Simulation summary

compound  symmetry  system  theory  remark  result
bare Ru(0001)  -  ordered monolayer of the carboxylic acid C13H10O2 (R-COOH → RCOO* + ½ H2, R = biphenyl-4-yl), 4.54 molecules per nm², 2 per cell  rev-vdW-DF2  this kind of calculation missed its lab check  molecular layer thickness, taken as the vertical distance from the uncoated surface's top atom to the layer's top atom, H not counted 11.3 Å
amorphous indium gallium zinc oxide with an atomic ratio of In:Ga:Zn = 1:2:1  -  In atom (neighbours O at 2.05, 2.09, 2.21, 2.23 and 2.35 Å; nearest metal Ga at 2.97 Å; 5.24 Å from the defect) at an O vacancy holding one H (charge 0; as H on metal; the missing O was bonded to 1 In, 2 Ga and 1 Zn; nearest metals Ga at 1.7 Å, In at 1.8 Å, Ga at 2.1 Å, Zn at 2.6 Å and Zn at 3.6 Å)  HSE06 on r2SCAN geometries  a learned potential made the glass; this form is never the stable one in HSE06  integrated s spin density within the atom's PAW sphere 0.005 electrons; p-orbital spin population in the atom's PAW sphere 0.003 electrons; d spin density integrated over the atom's PAW sphere 0.000 electrons
Hf(OMe)4 adsorbed on Si(100)-(2×1), with one OH and one H on each dimer, and every OH on the same side of the row  -  coverage 0.85 per nm², intact  r2SCAN+rVV10  -  adsorbate charge state from Bader charge analysis (net charge, electron gain negative) 0.00 e; vacuum-level change caused by the adsorbate -0.39 eV
layer of P adatoms on the Mo/N-terminated β-Mo2N(001) surface  -  surface cell area 1.08 nm²  rev-vdW-DF2  -  eΦ at an adsorbate coverage of 9.3 per nm² 5.13 eV; q_Bader per adsorbate (average, 9.3 nm⁻²) -0.40 e; eΦ at an adsorbate coverage of 13.0 per nm² 5.00 eV; q_Bader per adsorbate (average, 13.0 nm⁻²) -0.26 e; eΦ at an adsorbate coverage of 16.7 per nm² 5.11 eV; q_Bader per adsorbate (average, 16.7 nm⁻²) -0.20 e
zircon (ZrSiO4)  -  Zr-site vacancy, charge -2, atom: Zr with 7 O at 1.96 to 2.24 Å, 3.6 Å from the defect  HSE06 ΔSCF on r2SCAN geometries  such values missed their lab check, which had only other elements  change in zirconium 3d binding energy from its perfect-crystal value -0.70 eV
rhombohedral BaTiO3  R3m  interstitial B  DFT-HSE06  this charge state isn't settled  shortest B–O bond length, q = +3 1.35 Å; shortest B–O bond length, q = +2 1.36 Å
wurtzite GaN containing 16.7 at.% yttrium relative to total cations  -  relaxed lattice parameters and positions (zero stress), one Ga40Y8N48 SQS, no configurational averaging  r2SCAN+rVV10  not checked against measurements  longitudinal acoustic velocity along c (open circuit) 7.14 km/s
Al(CH3)Cl2 on Al/Rh-terminated RhAl(110)  -  -  detailed balance with unit sticking on r2SCAN+rVV10//rev-vdW-DF2  the same calculation in rev-vdW-DF2 missed its lab check on binding energies; some starts fell apart, so it may be short-lived  lg(k_des/s⁻¹) at T = 200 °C -4.5; lg(k_des/s⁻¹) at T = 300 °C -0.9; lg(k_des/s⁻¹) at T = 400 °C 1.7
isolated F adatom on clean, distorted cubic TaN(100)  -  -  transition-state theory on r2SCAN+rVV10 with rev-vdW-DF2's prefactor  this method missed its lab check on barriers; the program warned about an electronic state; the slab's magnetism may be an artefact; a soft, vacancy-free slab, unlike the real crystal  hopping rate per path in the second easiest direction at 25 °C 3.3e-07 s⁻¹; hopping rate per path in the second easiest direction at 100 °C 0.0023 s⁻¹; hopping rate per path in the second easiest direction at 250 °C 54 s⁻¹; hopping rate per path in the second easiest direction at 400 °C 15000 s⁻¹
hydroxylated monoclinic ZrO2(-111), with 4.5 bridging OH per nm²  -  reaction O-H* + InMe3 → O-InMe2* + CH4 (first ligand exchange), 1.33 nm² supercell  r2SCAN+rVV10  not checked against measurements; includes a rearrangement of the surface  E_ads before reaction (negative = bound) -1.40 eV
gas-phase ion-pair formation e⁻ + CHCl=CHCl → CHCl⁺ + CHCl⁻ + e⁻  -  parent molecule: (Z)-1,2-dichloroethylene  r2SCAN-D4//ωB97X-D3(BJ)  not checked against measurements  0 K thermochemical threshold energy 14.23 eV
intermediate in the aqueous cleavage of the Si-F bond of SiH(SiH3)2-F (a cluster model of silicon after a halogen's etch) by acid hydrolysis with H3O⁺  -  3 further explicit waters, etchant at 1 mol/L, associative path; at this point: adduct  B3LYP-D4/C-PCM  -  distance between the central Si and the leaving F 1.732 Å; new Si–O bond length 2.341 Å; angle of the new bond relative to the bond to the leaving group 175 deg
gas-phase dissociative ionization e⁻ + BCl2(OiPr) → BCl(OiPr)⁺ + Cl + 2 e⁻  -  -  PBE0-D3(BJ)//ωB97X-D3(BJ)  not checked against measurements  0 K thermochemical threshold energy 11.42 eV
beta-silicon nitride  P6_3/m, hexagonal  Nb incorporated on the Si sublattice, defect charge +1, conc. 1E20 cm-3, temp. 300 K, relaxation-time approx., w/o free-carrier scattering  PBEsol (partly with r2SCAN force constants) + T-matrix and Boltzmann transport  the same calculation in r2SCAN missed its lab check on dopants that give free carriers; the defect's scattering is probably a little low; may not be converged in the phonon mesh; this method makes the pure crystal's conductivity far too high  vibrational frequency below which modes carry 50% of the phonon heat flux 3.1 THz; phonon MFP Λ at κ_cum/κL = 50% 110 nm
H interstitial near the Si3N4–Si(001) interface  -  Δz = 0.5 Å into Si from interface 1, 1 N bonded in the +1 state, 2 Si in the -1 state  HISS  one site in one model; the H stays a proton, with its electrons on the stack's own atoms; the same calculation in HSE06 missed its lab check  Hubbard U of the defect level, U_eff, with q = 0 as the middle charge state -0.71 eV
4H-SiC  P63mc  S on Si's site, on the quasi-cubic site of Si, net spin 1 μB at charge +1 and 0 μB at charge 0  HISS  the same atoms are lower as another defect; such values missed their lab check  E(q = +1, Req of q = 0) − E(q = +1, Req of q = +1) 0.49 eV; SHR in charge state +1, from the geometry of charge state 0 7.2; effective phonon frequency ħΩ for charge state +1 in the +1/0 configuration coordinate diagram 62 meV; E(q = 0, Req of q = +1) − E(q = 0, Req of q = 0) 0.48 eV; SHR in charge state 0, from the geometry of charge state +1 6.9; effective phonon frequency ħΩ for charge state 0 in the +1/0 configuration coordinate diagram 63 meV